Calculated properties

At the r2SCAN+rVV10 with HSE06 band edges level, P-3m1 SrZn2P2(0001) on Fddd RuGa2(001) shows a band offset VBM(film) − VBM(substrate) of -0.93 eV and a band offset CBM(film) − CBM(substrate) of -0.08 eV.

According to r2SCAN+rVV10 with HSE06 band edges, a Zn<sub>3</sub>Mo<sub>2</sub>O<sub>9</sub>(101)/MgF<sub>2</sub>(110) junction has a band offset VBM(film) − VBM(substrate) of 3.15 eV and a band offset CBM(film) − CBM(substrate) of -2.08 eV.